copper indium silicide CuIn₃Si₂ [P6₃/mmc, #194] | r²SCAN | total magnetic moment per atom 0.00 μB per atom
CrFeLaMnN₄ [P4/nmm, #129] | r²SCAN (remark: the magnetic order is undecided) | total magnetic moment per atom 0.00 μB per atom
lithium ozonide [Imm2, #44] | r2SCAN+rVV10 | total magnetic moment per atom 0.00 μB per atom
CuLiSiTe₄Tl₂ [C222, #21] | r2SCAN+rVV10 | total magnetic moment per atom 0.00 μB per atom